First-principles data

## fluorinated monoclinic HfO2(-111), with 18.3 F per nm², one impact of a neutral 50 eV Kr atom, incident along the normal, on a line that passes 1.14 Å from F 1.0 Å above the top and 1.30 Å from Hf 0.5 Å below the top, slab at 0 K, depths below the host's highest atom, negative above it
r²SCAN molecular dynamics results
remark: one trajectory, not a mean
depth of the projectile (at 39.3 fs): -0.54 Å
depth of the projectile (at 44.7 fs): -0.28 Å
depth of the projectile (at 97.2 fs): 0.22 Å
depth of the projectile (at 160.2 fs): -0.90 Å
depth of the projectile (at 232.2 fs): -2.79 Å
depth of the projectile (at 274.2 fs): -3.96 Å

## aqueous oxidation of the Si-P bond of SiH2(OH)-PH2 (a cluster model of phosphorus-doped silicon) by H2O2, stepwise oxidative pathway, 1 M etchant, 3 added explicit waters
PBE0-D3(BJ)/SMD//B3LYP-D4 results
remark: this method missed its lab check; in ωB97M-V/SMD it lies below a neighboring minimum, so is no barrier from that side
Gibbs energy of the second transition state relative to the separated reactants (2 H transfers, 25 °C): 69.4 kJ/mol

## breakdown of Pt(CH3)(CO)2 already adsorbed on platinum (111) into Pt(CO)2* and CH3*
r²SCAN+rVV10//rev-vdW-DF2 results
remark: the same calculation in rev-vdW-DF2 missed its lab check; a ligand is bound by another atom than usual; the barrier may be too low, as DFT didn't follow the whole path; an earlier saddle may be higher
activation barrier from the adsorbed reactant: 0.53 eV

## Sn impurity in the coherent twin boundary (Σ3 [1-10](111) symmetric tilt) of FCC Rh, taking the place of rhodium atoms, 1.33 solute atoms per square nanometre
PBEsol + Landauer transport results
remark: the same calculation in r2SCAN missed its lab check on pure metals' clean boundaries; the solute hardly binds there; the solute's site lies off the boundary plane; may not be converged
specific resistance added to the clean boundary's: 0.0806 fΩ m²
specific resistance: 0.159 fΩ m²
mean electron reflection probability: 25.9 %
Landauer conductance per area: 1.631 ×10¹⁵ S/m²

## low quartz (SiO2), defect pair of Al replacing Si and an interstitial K atom, defect charge +1, electron spin 1/2, point symmetry ~C1
r²SCAN on HSE06 geometries results
remark: HSE06, which gave the structure, may spread the hole too far
net spin on all the Al atoms: -0.01 electrons
net spin on all the K atoms: 0.00 electrons
net spin on all the O atoms: 1.02 electrons
net spin on all the Si atoms: -0.01 electrons

## Sn-doped polar orthorhombic HfO2 (Pca2₁) with Sn on 6.25% of cation sites, (111) film, +2% biaxial strain, Hf30Sn2O64 SQS cell, homogeneous polarization switching with polar and spacer layers interchanged
DFT-LDA results
remark: the same calculation in r2SCAN+rVV10 missed its lab check; real films switch at far lower fields
intrinsic coercive field from the path's steepest slope (forward): 15.9 MV/cm
intrinsic coercive field from the path's steepest slope (backward): 15.9 MV/cm

## bulk ZnTe (F-43m) in which Li substitutes for 6.25% of the Zn (N_Li = 1.1×10²¹ cm⁻³), periodically repeated neutral impurity, at the pure host's r2SCAN+rVV10 lattice constants, SOC not included
LAK on r²SCAN geometries results
remark: the same calculation in HSE06 missed its lab check
rise of the absorption edge: 0.515 eV
optical effective mass of the holes: 0.579 m_e
unscreened plasma energy: 1.63 eV

## diffusion of the Si self-interstitial along the coincidence interface of Si-terminated NiSi2(111) with Ti-terminated TiN(111), matched at 7:12 surface cells, rotated by 10.9°, TiN strained by -2.8% and -2.8%
RPBE results
remark: the same calculation in r2SCAN missed its lab check; an idealized interface; a path might leave an antisite behind
migration barrier (along [-101]): 1.49 eV
migration barrier (along [1-21]): 1.49 eV

## amorphous oxide of In and Zn in the atomic ratio 1:5, Zn atom (bonded to 4 O; to 5 O without the defect; 3.05 Å from the defect) at interstitial H (charge +1; as a hydroxyl; nearest metals Zn at 2.2 Å, Zn at 2.4 Å, Zn at 2.6 Å, Zn at 2.7 Å and In at 2.8 Å)
LAK on r²SCAN geometries results
remark: such values missed their lab check; a learned potential made the glass; the sign means little, as η is near 1
quadrupole coupling C_Q of ⁶⁷Zn: -17.0 MHz

## 4H-SiC (P63mc), vanadium (V, which isn't a vacancy) on Si's site next to interstitial H, on the quasi-cubic site of Si, net spin 1 μB at charge -1 and 2 μB at charge -2
HISS results
remark: this method missed its lab check
transition level above valence band (-1/-2): 2.57 eV
transition level below conduction band (-1/-2): 1.11 eV

## W (Im-3m), ordered alloy with P on 1 of 16 W sites, neutral W15P cell of symmetry Pm-3m, in tension along [100], other stresses relaxed
r2SCAN meta-GGA results
transverse strain (along [010], at 13.9% tensile strain): -4.4 %
transverse strain (along [010], at 15% tensile strain): -4.8 %
transverse strain (along [010], at 16.2% tensile strain): -5.4 %
transverse strain (along [010], at 17.5% tensile strain): -5.9 %

## gas-phase dissociative electron attachment e⁻ + LaH(iPr)2 → La(iPr)2 + H⁻
B2GP-PLYP-D3(BJ)//ωB97X-D3(BJ) results
remark: not checked against measurements
thermochemical threshold energy at 0 K: 2.37 eV

## monolayer MoS2 with an areal density of 1.4 nm⁻² of F substituted on the S sublattice, recoil ejection of MoF from the surface, 15.72 eV recoil along the outward surface normal applied to MoF as a unit, bridging ligands included, 5 Mo-S and 2 F-Mo surface bonds, Mo 1.58 Å beneath the topmost atom, 1.40 nm² supercell, T = 0 K, single MD trajectory
r²SCAN molecular dynamics results
gain in potential energy (at 10.24 fs): 2.87 eV
gain in potential energy (at 22.61 fs): 5.65 eV
gain in potential energy (at 40.31 fs): 7.03 eV
gain in potential energy (at 54.83 fs): 8.55 eV
gain in potential energy (at 73.6 fs): 8.65 eV
gain in potential energy (at 91.1 fs): 8.24 eV

## the reaction Ru(Me-amd)(CO)* → Ru(CO)* + Me-amd* on Ru(10-15) precovered with 11.8 O per nm², 1.35 nm² cell, Me-amd: N,N'-dimethylacetamidinate
RPBE//rev-vdW-DF2 results
remark: the saddle has no imaginary mode on a rigid slab; the search may have missed a lower arrangement of the layer; DFT didn't follow the whole path
activation barrier from the adsorbed reactant: 2.02 eV

## NH2O⁻-induced splitting of SiH2(GeH3)-GeH3 (SiGe model cluster) at its Si–Ge bond under aqueous conditions, explicit solvation by 3 further H2O, 1 mol dm⁻³ etchant, by an associative mechanism
ωB97M-V/SMD//B3LYP-D4 results
remark: this method missed its lab check; no saddle was found, so a constrained structure stands in for it
electronic energy of the second transition state relative to the separated reactants (Si-Ge breaks): -43.2 kJ/mol

## bare Au(111), ordered monolayer of the carboxylic acid C12H24O3 (R-COOH → RCOO* + ½ H2, R = 11-hydroxyundecyl), 3.92 molecules per nm², 2 per cell
r²SCAN+rVV10 on rev-vdW-DF2 geometries results
remark: this kind of calculation missed its lab check; such changes were mostly too negative; without the herringbone reconstruction
change in work function on coating: -0.24 eV

## the Si adatom on Si/W-terminated C11b WSi2(103), ideal cut
r²SCAN + transition-state theory with r²SCAN vibrations results
remark: this method missed its lab check on pure metals' adatoms; this ideal face wouldn't be stable in equilibrium
log10 of the defect's own diffusion coefficient in cm²/s at 300 °C (across [010]): -9.6

## parallel bilayer of WSi2N4 in AbBcBbA AbBcBbA stacking, P_⊥ = 2 GPa, sites bottom → top, anions uppercase
rev-vdW-DF2 results
remark: not checked against measurements
energy (enthalpy) relative to AbBcBbA BcCaCcB stacking: 99.20 meV per unit cell
interlayer spacing between the facing atomic planes: 3.266 Å

## gaseous AlCl2(hfac), name: dichloro(hexafluoroacetylacetonato)aluminium
G0W0@ωB97X-D3(BJ)//ωB97X-D3(BJ) results
remark: not checked against measurements
binding energy of occupied level 8 (counted from the highest, with levels of like energy grouped): 14.6 eV
binding energy of occupied level 9 (counted from the highest, with levels of like energy grouped): 15.8 eV
binding energy of occupied level 10 (counted from the highest, with levels of like energy grouped): 16.0 eV
binding energy of occupied level 11 (counted from the highest, with levels of like energy grouped): 16.1 eV
binding energy of occupied level 12 (counted from the highest, with levels of like energy grouped): 16.4 eV
binding energy of occupied level 13 (counted from the highest, with levels of like energy grouped): 16.8 eV

## SiCl4 adsorbate on the Si-terminated (011) surface of PtSi (axis setting b < a < c) precovered with 10.1 Pt atoms per nm², surface cell area 1.58 nm²
RPBE//rev-vdW-DF2 results
remark: the same calculation in rev-vdW-DF2 missed its lab check on clean surfaces; it binds differently on the clean surface
change in adsorption energy from the clean surface (positive if weaker): 0.19 eV

## Sb2Te3, recoiling Sb atom, tetradymite structure, bonded to 6 Te, 140-atom cell at 0 K, at r2SCAN+rVV10's lattice, kicked along [-0.38 -0.62 1 0.15], 31° from pointing at a bonded neighbour, on a line that passes 1.5 Å from the Te atom 2.6 Å ahead, one trajectory after a recoil of 7.57 eV
r2SCAN meta-GGA results
remark: not checked against measurements
potential energy over the perfect crystal's (at the trajectory's highest frame): 5.70 eV

## W/o-Hf0.5Zr0.5O2/W stack in short circuit ((001)-oriented Pca2_1 film, (110)-oriented metal), abrupt-interface single-domain slab with 8 cation planes, ordered cation arrangement, film lattice imposed in plane on bcc W, zero of polarization at cubic fluorite, 1/2 H inserted at the top interface per topmost cation, P toward the top electrode
LDA on r²SCAN+rVV10 geometries results
remark: not checked against measurements
shift of the top interface's electron barrier from the stoichiometric interface's: -0.14 eV

## a-C:H (36% H) containing one added Sn atom, charge state +2, E_F at midgap, averaged over the lowest-energy site of each cell
r2SCAN meta-GGA results
remark: not checked against measurements; the glass is a bond-switching model; charge or spin leaves the guest in some cells
solution energy (against bulk Sn): 5.16 eV
solution energy (against a free Sn atom): 2.03 eV

## amorphous 4:1:1 indium-gallium-zinc oxide, O atom (bonded to 2 In and 1 Ga; 3.02 Å from the defect) at an O vacancy holding two H (charge 0; as two H on metals; the missing O was bonded to 3 In and 1 Zn; nearest metals In at 2.2 Å, Zn at 2.2 Å, In at 2.3 Å, In at 2.5 Å and Ga at 3.2 Å)
r2SCAN meta-GGA results
remark: not checked against measurements; a learned potential made the glass; with the core hole its sign may differ
initial-state O 1s binding-energy shift (relative to its element's mean in the defect-free film): -0.31 eV
initial-state O 1s binding-energy shift (relative to the same atom without the defect): -0.07 eV